Within PET-OMat-S (machine-learned potential), YCuMg5 [P4/mmm] (remark: without LO-TO splitting) is found to have a highest zone-center phonon frequency of 244 cm⁻¹.
Within GGA-PBEsol, ZrSnO4 [I-4m2] (+2.4% biaxial strain in the (001) plane) (remark: without LO-TO splitting) is found to have a highest zone-center phonon frequency of 636 cm⁻¹.
Within GGA-PBEsol, Pt6CdAg3 [Pm] (+1.5% biaxial strain in the (010) plane) (remark: without LO-TO splitting) is found to have a highest zone-center phonon frequency of 202 cm⁻¹.
Rb4AuI3 [Cmmm] was studied in GGA-PBEsol (remark: without LO-TO splitting), where its highest zone-center phonon frequency equals 89 cm⁻¹.
Within GGA-PBEsol, Zn5Se3STe [Cm] (+2% biaxial strain in the (001) plane, other dimensions held) (remark: without LO-TO splitting) is found to have a highest zone-center phonon frequency of 289 cm⁻¹.
Within HSE06 hybrid DFT, Mo2Si [I4/mcm] (+3.6% shear strain between [100] and [001]) (remark: without LO-TO splitting) is found to have a highest zone-center phonon frequency of 478 cm⁻¹.
Within PET-OMAD-S (machine-learned potential), ordered InP0.6As0.4 [C2] (remark: without LO-TO splitting) is found to have a highest zone-center phonon frequency of 328 cm⁻¹.
Within r2SCAN meta-GGA, InGaAl2N4 [I-4] (+1.5% biaxial strain in the (001) plane) (remark: without LO-TO splitting) is found to have a highest zone-center phonon frequency of 713 cm⁻¹.
manganese metasilicate [R-3] (-0.8% biaxial strain in the (0001) plane) was studied in r2SCAN meta-GGA (remark: without LO-TO splitting), where its highest zone-center phonon frequency equals 799 cm⁻¹.
Within GGA-PBEsol, YSc2InN4 [I4/mmm] (remark: without LO-TO splitting) is found to have a highest zone-center phonon frequency of 542 cm⁻¹.
Within GGA-PBEsol, ordered CaS0.5Se0.5 [R-3m] (+0.75% biaxial strain in the (0001) plane) (remark: without LO-TO splitting) is found to have a highest zone-center phonon frequency of 262 cm⁻¹.
Within r2SCAN meta-GGA, BaCu2 [P6/mmm] (on the lattice of BaAu2) (remark: without LO-TO splitting) is found to have a highest zone-center phonon frequency of 110 cm⁻¹.